First-principles data

crystal & system & theory & remark & d_min(Zr–X), X = any neighbouring atom [angstrom] \\
\hline
Zr_i in a-SiCN:H ([H] = 39 at.%) & in the +2 charge state, mean over the most stable site of each cell & DFT (r2SCAN) & this method missed its lab check; the glass is a bond-switching model & 1.94 \\